We ran r2SCAN meta-GGA on copper diffusing by the vacancy mechanism in titanium monosilicide [Pnma, no. 62] (on the Si site, paired with a V_Si, axes b < c < a) and found that its Bader charge of Cu in the lowest-energy configuration is -1.20 e, its μ(Cu) in the lowest-energy state is 0 Bohr magnetons, its ΔV_rel (ground state) is -2.3 Å^3, its shortest Cu–Si interatomic distance in the most stable configuration is 2.30 Å and its shortest Cu–Ti interatomic distance in the most stable configuration is 2.59 Å. When brittle cleavage along a (100) sheet of Cu solutes occupying Mo lattice sites in molybdenum [Im-3m, no. 229] (2.52 Cu atoms/nm² (1 per 4 primitive in-plane cells), charge-neutral supercell, cleavage plane between atomic layers 1.58 Å apart, Cu in the crystal prior to cleavage) is calculated with r2SCAN meta-GGA (remark: r2SCAN probably overstates the clean faces' magnetism), the Bader charge on Cu is -0.39 e, the shortest Cu-Mo interatomic distance is 2.743 Å and the expansion perpendicular to the sheet is -0.05 Å. We ran r2SCAN on r2SCAN+rVV10 geometries on a surface Cu atom (bonded to 9 Cu, and to 2 C of the adsorbate; 0.1 Å above the adsorbate-free surface's top heavy atom; one of 2 alike) beside intact adsorbed 3-hexyne on pristine copper (111) substrate (0.67 nm⁻² coverage) and found that its ground-state partial charge on Cu from Bader analysis is 0.19 e and its Q_Bader of Cu (final state, incl. core-hole charge) is 0.67 e.